Calculated properties

| compound | symmetry | case | theory | remark | result |
|---|---|---|---|---|---|
| Nb(110) with 0.8 Cl per nm² on its terrace | - | etch step *NbOCl + *Cl → NbOCl2(g) (the Nb is an adatom, and takes Cl from the terrace), 1.23 nm² cell | RPBE//r2SCAN+rVV10 | not checked against measurements; the open-shell product is less sure; the saddle may be that of another motion | overall barrier (largest rise from any state to a later one, desorption included) 3.63 eV |
| In2O3 (Ia-3) with Mo on 6.25% of the In sites (1.9×10²¹ cm⁻³) | - | periodic array of neutral dopants, site beside 6 O, at the undoped r2SCAN lattice, site symmetry -3, no spin-orbit coupling | LAK on r2SCAN geometries | not checked against measurements; another form is close in energy, and other methods may prefer it; dopant states pin the Fermi level, so the carrier count is an estimate | Fermi level above the conduction band edge 0.351 eV |
| wurtzite AlN | P63mc | vacancy of Al, charge -2, spin 1/2, about Cs symmetry, nucleus: N with 3 Al at 1.79 to 1.80 Å, 3.48 Å from the atom with the most spin, mean of 2 alike | HSE06 | - | principal ¹⁴N hyperfine value (smallest in size) 0.60 MHz; principal ¹⁴N hyperfine value (middle in size) 0.62 MHz; principal ¹⁴N hyperfine value (largest in size) 5.54 MHz; core-polarization part of the isotropic ¹⁴N hyperfine coupling -1.53 MHz |
| LiTaO3 | R3c | LiNbO3-type structure, in hydrostatic tension | r2SCAN | - | lowest phonon frequency (over a small supercell's wavevectors without the translations, negative if imaginary, at 4.5% mean linear strain) 2.34 THz |
| (111) surface of aluminum carrying 3.6 I per nm² on the terrace | - | etch step *AlI2 + *I → AlI3(g) (the Al is an adatom, and takes I from the terrace), 1.10 nm² supercell | RPBE//r2SCAN+rVV10 | not checked against measurements; another form of the site takes a further ligand with no barrier | activation barrier 0.00 eV; reverse barrier (from the adsorbed products) 0.25 eV; overall barrier (largest rise from any state to a later one, desorption included) 0.21 eV |
| substitutional chlorine impurity (Cl_O) in amorphous In-Ga-Zn-O of composition In:Ga:Zn = 2:1:2 | - | O site, original bond lengths 1.82 Å (Ga) and 2.17, 2.27, 2.31 Å (In) | DD-PBE0 | a learned potential made the glass; not checked against measurements; one site in one model | transition level below conduction band (+1/-1) -0.70 eV |
| reaction TiCpCl2* → TiCl2* + (Cp)* on Al-terminated γ-TiAl(110) | - | - | rev-vdW-DF2 | this method missed its lab check | activation barrier from the adsorbed reactant 1.36 eV |
| beta-Si3N4 | P63/m | Nb on Si's site, charge +1, no free-carrier scattering, 1e20 defects/cm³ | r2SCAN + T-matrix and Boltzmann transport | this method missed its lab check on dopants that give free carriers; this method makes the pure crystal's conductivity far too high | mean phonon-defect scattering rate from the mass change alone (2 THz) 0.83 ns⁻¹; mean phonon-defect scattering rate from the mass change alone (3 THz) 7.3 ns⁻¹; mean phonon-defect scattering rate from the mass change alone (4 THz) 25 ns⁻¹; mean phonon-defect scattering rate from the mass change alone (6 THz) 160 ns⁻¹; mean phonon-defect scattering rate from the mass change alone (8 THz) 89 ns⁻¹; mean phonon-defect scattering rate from the mass change alone (12 THz) 60 ns⁻¹ |
| clean W(110) | - | reaction C6H6N* + H2 → aniline + H* at a full inhibitor layer of aniline (bound by aniline → C6H6N* + ½ H2; 2.0 per nm²), cell footprint 1.48 nm², gas pressure set to 10 Pa | transition-state theory on r2SCAN+rVV10 | this method missed its lab check on layers' densities and losses; a barrierless path may exist; includes a rearrangement of the surface; the adsorbed molecule has a nearly broken bond; the saddle covers only part of the step | Arrhenius activation energy of the reaction from the adsorbed state (250 °C) 0.17 eV; log10 of the prefactor of the reaction from the adsorbed state in s⁻¹ (250 °C) 12.9; log10 of the rate constant of the reaction from the adsorbed state in s⁻¹ (250 °C) 11.3 |
| CH2CH(CH2)OH* on Ir(111) | - | - | rev-vdW-DF2 | - | net Bader charge on the adsorbate -0.19 e; work function change on adsorption (one adsorbate per 1.03 nm²) -0.95 eV; highest harmonic wavenumber of the adsorbate 3554 cm-1 |
| Si0.5Ge0.5(001)-2×1 with Cl surface coverage, in-plane lattice constant fixed to that of Si (ε = −2.0%) | - | reaction GeH4(g) + Cl* → H* + GeH3Cl(g) (exchange with a surface group; the two bonds swap partners) at a surface Si atom, 2.36 nm² supercell | r2SCAN+rVV10 | not checked against measurements; one random arrangement of the alloy | adsorption energy before reaction (negative if bound) -0.11 eV; reaction energy (from the separated reactants to the separated products) 0.25 eV; reaction energy (from the separated reactants to the adsorbed products, before desorption) 0.21 eV; desorption energy of the gaseous product 0.04 eV |
| GaN | P63mc | Sb_N at the (11-20) prismatic stacking fault, R = 1/2[1-101], q = 0 | HSE06 on r2SCAN geometries | not checked against measurements | segregation energy (on the site nearest the fault plane, negative if bound) -0.965 eV |
| CH2CCH2* → CH2C* + CH2* on Cu(111) | - | - | harmonic transition-state theory on rev-vdW-DF2 | this method missed its lab check on barriers | log10 of the forward rate constant in s⁻¹ (200 °C) 0.2; log10 of the forward rate constant in s⁻¹ (300 °C) 2.5; log10 of the forward rate constant in s⁻¹ (400 °C) 4.1; log10 of the backward rate constant in s⁻¹ (300 °C, per site at unit coverages) 10.1; log10 of the reaction probability per collision from the gas (300 °C) -9.3 |
| the gas-phase reaction Hf(iPr)Cl3 → HfHCl3 + propene | - | - | r2SCAN-D4//PBE0-D3(BJ) | not checked against measurements; the saddle lies below the separated products | activation enthalpy at 298 K (one step) 122.9 kJ/mol |
| gaseous SiMe2(OSiMe3) | - | name: dimethyl(trimethylsiloxo)silicon | ωB97M-V//ωB97X-D3(BJ) | not checked against measurements | vertical ionization energy 6.94 eV; adiabatic ionization energy 5.61 eV; vertical electron affinity 0.35 eV; adiabatic electron affinity 1.14 eV; anion vertical detachment energy 1.78 eV |
| amorphous In-Ga-Zn-O (In:Ga:Zn = 3:1:2) | - | In atom (bonded to 5 O at 2.09 to 2.23 Å), pristine, quenched model 3 | r2SCAN with semicore states | such values missed their lab check, which had only other elements; a learned potential made the glass; the sign means little, as η is near 1 | quadrupole coupling C_Q of ¹¹⁵In -189 MHz |
| In-Zn-O in the amorphous phase (In:Zn at. ratio 1:5) | - | Zn atom (neighbours O at 1.89, 1.98 and 2.20 Å; H at 1.58 Å; nearest metal Zn at 2.56 Å; 1.58 Å from the defect) at an O vacancy holding two H (charge 0; as two H on metals; the missing O was bonded to 1 In and 3 Zn; nearest metals Zn at 2.0 Å, Zn at 2.1 Å, In at 2.4 Å, Zn at 2.6 Å and Zn at 2.6 Å) | HSE06 ΔSCF on r2SCAN geometries | not checked against measurements; a learned potential made the glass | core-level Zn 2p binding-energy shift (relative to its element's mean in the defect-free film) 0.34 eV |
| Cd–In pair (neutral atoms, isolated) | - | collision treated classically, repulsive wall only, lowest state found, as a function of relative translational energy | scalar-relativistic Hartree-Fock | not checked against measurements | momentum-transfer cross section (at 100 eV) 5.48 Å²; momentum-transfer cross section (at 300 eV) 3.57 Å²; momentum-transfer cross section (at 1000 eV) 1.98 Å²; momentum-transfer cross section (at 3000 eV) 1.08 Å² |
| O at an interstitial site in amorphous Ga-Zn oxide (Ga:Zn = 1:2 at. ratio) | - | at a site where it rests at charge 0 as a peroxide ion, with O bonded to Zn at 1.97 Å, Zn at 2.04 Å, Zn at 2.20 Å, and O bonded to Zn at 2.01 Å, Ga at 2.20 Å, Zn at 2.50 Å | HSE06 | a learned potential made the glass; not checked against measurements, and a related check on crystals missed; the RPA puts such levels lower in energy; one site in one model; includes a lasting rearrangement of the glass | transition level below conduction band (0/-2) 0.92 eV |
| TiN(100) (clean surface) | - | reaction [CHO2]* + MoO2Cl2 → Cl* + [CHO2]MoO2Cl* at a full inhibitor layer of HCOOH (bound by HCOOH → CHO2* + ½ H2; 5.6 per nm²), cell footprint 1.78 nm², gas pressure set to 10 Pa | transition-state theory on rev-vdW-DF2//r2SCAN+rVV10 | not checked against measurements; from a constrained structure, not a true saddle; in the adsorbed product the ligand only bridges to the surface; the constraint may raise the top; the product can fall back, so it assumes a further step that takes 1 s; with estimated vibrations | log10 of the net rate per site in s⁻¹, ignoring competing reactions (250 °C) -14.7; log10 of the net rate per site in s⁻¹, ignoring competing reactions (400 °C) -14.6; log10 of the net rate per site in s⁻¹, ignoring competing reactions (550 °C) -14.5 |
| perovskite SrTiO3 with 2 Sc for Ti and 1 O vacancy in 4 formula units | - | lowest arrangement found, stress-free, space group Cm | HSE06 on r2SCAN+rVV10 geometries | not checked against measurements | calculated band gap 4.62 eV |
| 4H-SiC | P63mc | Fe_i, atoms exchanged with reservoirs of the pure elements | rev-vdW-DF2 with HSE06 band edges | a lower state may be missing; not checked against measurements | formation energy with Fermi level in mid gap 5.19 eV; most stable charge with Fermi level in mid gap 0.00 e |
| gaseous GeHBr⁺ | - | doublet, cation of: bromogermylene | ωB97X-D3(BJ) | - | Hirshfeld charge on the Ge atom 0.74 e; Hirshfeld charge on the H atom 0.07 e; Hirshfeld charge on the Br atom 0.19 e; Hirshfeld spin population on the Ge atom 0.62; Hirshfeld spin population on the H atom 0.18; Hirshfeld spin population on the Br atom 0.20 |
| amorphous In-Ga-Zn-O (In:Ga:Zn = 1:1:2) | - | O atom (bonded to 2 In, 1 Ga and 1 Zn; 3.20 Å from the defect) at an O vacancy holding one H (charge -1; as H on metal; the missing O was bonded to 2 In and 2 Zn; nearest metals In at 1.7 Å, Zn at 1.9 Å, Zn at 2.0 Å, Zn at 2.6 Å and Zn at 3.3 Å) | r2SCAN | such values missed their lab check; a learned potential made the glass; it may ionize in a larger cell; metals trap two of the electrons, and in HSE06 such forms are almost never as stable as charge +1; includes a lasting rearrangement of the glass | quadrupole coupling C_Q of ¹⁷O 2.26 MHz; field-gradient asymmetry η 0.63 |
| amorphous In-Zn oxide (In:Zn = 1:3) | - | O atom (bonded to 2 In and 2 Zn; to 3 In and 2 Zn without the defect; 3.99 Å from the defect) at an O vacancy (charge +2; the missing O was bonded to 1 In and 3 Zn; nearest metals Zn at 2.1 Å, In at 2.2 Å, Zn at 2.3 Å, Zn at 2.4 Å and In at 3.4 Å) | HSE06 on r2SCAN geometries | such values missed their lab check; a learned potential made the glass; includes a lasting rearrangement of the glass | quadrupole coupling C_Q of ¹⁷O -2.41 MHz |
| Si(111) with every top Si atom bearing a single F | - | etch step (*Si)2SiF2 + HF(g) → (*Si)SiF3 + *SiH (HF breaking the Si-Si back bond; once the site has reacted with 1 F2), 1.15 nm² supercell | rev-vdW-DF2//r2SCAN+rVV10 | not checked against measurements; an adsorbed atom starts beneath the surface | adsorption energy before reaction (negative if bound) -0.15 eV; reaction energy (from the separated reactants to the product, at the best site found) -1.08 eV |
| reactant complex of the gas-phase oxidative addition Ru(CH3)Cp(CO) + NH3 → RuH(CH3)(NH2)Cp(CO) | - | multiplicity = 1 | ωB97X-D3(BJ) | - | entropy at 298 K and 1 bar relative to the separated reactants -150.8 J/(mol K); total Hirshfeld charge on the first reactant's atoms -0.23 e |
| NiAl | Pm-3m | O_i, most stable site with zero-point energy, O next to 2 Al and 4 Ni, O taken from H2O with release of H2 | r2SCAN | not checked against measurements | solution energy (with zero-point energy) 1.72 eV |
| gaseous Nb(NtBu)H3 | - | - | PBE0-D3(BJ) | - | Nb-N distance (centre to ligand) 1.713 Å; Nb-H distance (centre to ligand) 1.780 Å; intrinsic atomic orbital charge on the central Nb 1.02 e; Bader charge on the central Nb 2.06 e |
| zincblende AlP | - | Ge_P | G0W0@r2SCAN + r2SCAN relaxation energies | not converged with the cell's size; not checked against measurements | transition level above valence band (0/-1) 1.02 eV |
| bare Ru(0001) | - | reaction HfCl4 → HfCl3* + Cl* at a full inhibitor layer of 3-hexyne (bound by hexyne → C6H9* + ½ H2; 3.2 per nm²), 1.57 nm² cell | optB88-vdW//r2SCAN+rVV10 | not checked against measurements; an unconfirmed saddle | transition-state energy (relative to the separated reactants) 0.63 eV; activation barrier (from the adsorbed state) 1.21 eV; shift of the transition-state energy by the inhibitor (inhibited less uninhibited surface, each at its best site) 2.87 eV |
| hydrogenated amorphous carbon with 36 atomic percent hydrogen (simulated as C96H54) | - | reaction C=C + H2O → C(OH)-CH of one molecule with one C=C bond, at one 1.33 Å bond picked as typical, with the attacked C bonded to 3 C, and the double bond's other C to 3 C at angles of 108° and 125° to the bond | r2SCAN+rVV10 | this method missed its lab check on reaction energies; the glass is a bond-switching model | reaction energy (from the free gas and the empty glass, negative if favourable) 0.53 eV |